In₂Se₇ [P2₁/c, #14] by r²SCAN+D4 => theoretical excess of a free layer's least direct gap over its band gap 0.00 eV, depth of a free layer's highest filled level below the vacuum's 5.38 eV, step in the vacuum level across a free layer 0.00 eV, theoretical excess of a free layer's band gap over the crystal's 0.13 eV, net moment of a free layer 0 μB per nm²
BaSn2As2 [R-3m] by rev-vdW-DF2 => theoretical excess of a free layer's least direct gap over its band gap 0.00 eV, depth of a free layer's highest filled level below the vacuum's 4.50 eV, step in the vacuum level across a free layer 0.00 eV, theoretical excess of a free layer's band gap over the crystal's 0.74 eV, net moment of a free layer 0 μB per nm²
ordered Ge₀.₅Si₀.₅Se₂ [P-42m, #111], orbitals: Ge Se Si by r²SCAN+rVV10 => theoretical excess of a free layer's least direct gap over its band gap 0.15 eV, depth of a free layer's highest filled level below the vacuum's 5.02 eV, step in the vacuum level across a free layer 0.00 eV, theoretical excess of a free layer's band gap over the crystal's 0.62 eV, net moment of a free layer 0 μB per nm²
Pb₂Bi₂Cu₂O₄TeSe [Pmma, #51] by r²SCAN+rVV10 => theoretical excess of a free layer's least direct gap over its band gap 0.20 eV, depth of a free layer's highest filled level below the vacuum's 2.67 eV, step in the vacuum level across a free layer 0.00 eV, theoretical excess of a free layer's band gap over the crystal's 0.40 eV, net moment of a free layer 0 μB per nm²
Li4Th2Bi2Te3 [R-3m] by r²SCAN+D4 => theoretical excess of a free layer's least direct gap over its band gap 0.43 eV, depth of a free layer's highest filled level below the vacuum's 5.54 eV, step in the vacuum level across a free layer 0.00 eV, theoretical excess of a free layer's band gap over the crystal's 0.03 eV, net moment of a free layer 0 μB per nm²